First-principles data

We ran LDA on r2SCAN+rVV10 geometries on a slab model of the orthorhombic Pca21 ZrO$_2$ (001) surface (free-standing, 8 cation layers) (c as polar axis, F⁻ bound to the positive polar surface and F on O sites of the negative one, areal density 1 per 27 Å² each) (remark: not checked against measurements; rough, as the bare film leaves this phase) and found that its energy change ΔE on adding charges to the faces of the bare film by uptake of HF and loss of H$_2$O (per pair, negative when favoured) is -1.801 eV. We ran r2SCAN on r2SCAN+rVV10 geometries on a slab model of the orthorhombic Pca21 Hf$_{0.5}$Zr$_{0.5}$O$_2$ (011) surface (free-standing, 8 cation layers) (polar axis [001], Hf planes alternating with Zr planes, adsorbed F⁻ (positive face) and F on O sites (negative face), each at a coverage of 1 per 37 Å²) (remark: not checked against measurements; the bare film is only metastable) and found that its energy change ΔE on adding charges to the faces of the bare film by uptake of HF and loss of H$_2$O (per pair, negative when favoured) is -3.890 eV. We ran PBEsol on r2SCAN+rVV10 geometries on a free-standing (011) film of 8 cation layers cut from polar orthorhombic (Pca21) HfO2 (polar axis c, with 1 × (O replaced by N on the positive face and H⁺ added on the negative face) per 37 Å² cell) (remark: not checked against measurements; the bare film is only metastable) and found that its energy change ΔE on adding charges to the faces of the bare film by uptake of NH$_3$ and loss of H$_2$O (per pair, negative when favoured) is 0.221 eV.